formula, case, method, remark, result
amorphous In-Ga-Zn oxide (In:Ga:Zn = 5:1:3), "O atom (bonded to 1 In, 1 Ga and 1 Zn; 3.51 Å from the defect) at an O vacancy (charge 0; the missing O was bonded to 4 In; nearest metals In at 1.8 Å, In at 2.2 Å, In at 2.3 Å, In at 2.5 Å and In at 3.7 Å)", r²SCAN, such values missed their lab check; a learned potential made the glass, quadrupole coupling C_Q of ¹⁷O 5.25 MHz; field-gradient asymmetry η 0.57
"indium gallium oxide (amorphous, 1 In per 1 Ga)", "O atom (bonded to 1 In and 2 Ga; 3.15 Å from the defect) at interstitial H (charge +1; as a hydroxyl; nearest metals Ga at 2.4 Å, In at 2.7 Å, In at 2.8 Å, Ga at 3.1 Å and Ga at 3.3 Å)", HSE06 on r2SCAN geometries, such values missed their lab check; a learned potential made the glass, quadrupole coupling C_Q of ¹⁷O 5.76 MHz
amorphous In-Ga-Zn oxide (In:Ga:Zn = 2:1:2), "O atom (bonded to 2 In, 1 Ga and 1 Zn at 1.95 to 2.14 Å), defect-free, quenched sample 4", r2SCAN with semicore states, "such values missed their lab check; a learned potential made the glass; the sign means little, as η is near 1", quadrupole coupling C_Q of ¹⁷O 1.30 MHz
"indium zinc oxide (amorphous, 2 In per 1 Zn)", "O atom (bonded to 4 In; 2.54 Å from the defect) at an O vacancy (charge +2; the missing O was bonded to 3 In and 1 Zn; nearest metals In at 2.1 Å, In at 2.2 Å, Zn at 2.3 Å, In at 2.7 Å and Zn at 3.2 Å)", HSE06 on r2SCAN geometries, such values missed their lab check; a learned potential made the glass; includes a lasting rearrangement of the glass, quadrupole coupling C_Q of ¹⁷O -2.54 MHz
amorphous oxide with a metal composition of In:Ga:Zn = 1:4:1, "O atom (bonded to 1 In and 3 Ga at 1.87 to 2.56 Å), defect-free, melt-quenched sample 1", r2SCAN with semicore states, such values missed their lab check; a learned potential made the glass, quadrupole coupling C_Q of ¹⁷O -2.14 MHz
amorphous In2O3, "O atom (bonded to 4 In at 2.12 to 2.22 Å) (the lower in coupling of 2 such), defect-free, melt-quenched sample 3", r²SCAN, such values missed their lab check; a learned potential made the glass, quadrupole coupling C_Q of ¹⁷O -2.50 MHz; field-gradient asymmetry η 0.05
amorphous InGaZnO4, "O atom (bonded to 1 In, 1 Ga and 1 Zn; 2.63 Å from the defect) at interstitial H (charge -1; as a hydroxyl; nearest metals In at 2.6 Å, Zn at 2.6 Å, Ga at 2.7 Å, In at 2.7 Å and In at 2.7 Å)", LAK on r2SCAN geometries, "such values missed their lab check; a learned potential made the glass; metals trap two of the electrons, and in HSE06 such forms are almost never as stable as charge +1; the sign means little, as η is near 1", quadrupole coupling C_Q of ¹⁷O -3.19 MHz
amorphous oxide with a metal composition of In:Ga:Zn = 4:1:1, "O atom (bonded to 4 In; 3.94 Å from the defect) at interstitial H (charge -1; as H on metal; nearest metals In at 1.8 Å, In at 1.9 Å, Zn at 3.1 Å, In at 3.3 Å and Ga at 3.3 Å)", HSE06 on r2SCAN geometries, such values missed their lab check; a learned potential made the glass; usually not the lowest form at this charge, quadrupole coupling C_Q of ¹⁷O -2.02 MHz
amorphous oxide with a metal composition of In:Ga:Zn = 3:1:2, "O atom (bonded to 3 In and 1 Ga; 2.16 Å from the defect) at an O vacancy holding one H (charge +1; as H on metal; the missing O was bonded to 4 In; nearest metals In at 2.0 Å, In at 2.3 Å, In at 2.4 Å, In at 2.4 Å and In at 3.4 Å)", HSE06 on r2SCAN geometries, such values missed their lab check; a learned potential made the glass; the structure isn't a minimum in HSE06; includes a lasting rearrangement of the glass, quadrupole coupling C_Q of ¹⁷O 2.82 MHz
amorphous oxide with a metal composition of In:Ga:Zn = 2:2:1, "O atom (bonded to 2 In and 1 Ga at 1.89 to 2.31 Å), defect-free, melt-quenched sample 1", LAK on r2SCAN geometries, such values missed their lab check; a learned potential made the glass, quadrupole coupling C_Q of ¹⁷O -3.54 MHz
"indium gallium oxide (amorphous, 1 In per 2 Ga)", "O atom (bonded to 3 Ga; 3.12 Å from the defect) at interstitial H (charge -1; as a hydroxyl; nearest metals Ga at 2.5 Å, In at 2.6 Å, Ga at 2.6 Å, In at 2.8 Å and Ga at 2.9 Å)", HSE06 on r2SCAN geometries, "such values missed their lab check; a learned potential made the glass; metals trap two of the electrons, and in HSE06 such forms are almost never as stable as charge +1; includes a lasting rearrangement of the glass", quadrupole coupling C_Q of ¹⁷O 4.80 MHz
"indium zinc oxide (amorphous, 1 In per 1 Zn)", "O atom (bonded to 1 In and 3 Zn at 1.93 to 2.18 Å) (the lower in coupling of 2 such), defect-free, melt-quenched sample 2", HSE06 on r2SCAN geometries, such values missed their lab check; a learned potential made the glass, quadrupole coupling C_Q of ¹⁷O -2.21 MHz